Calculated properties

Compound & Symmetry & Method & Compression modulus [GPa] \\
\hline
YAg$_5$Ba$_2$Se$_5$S & Cm & GGA-PBEsol & 56 \\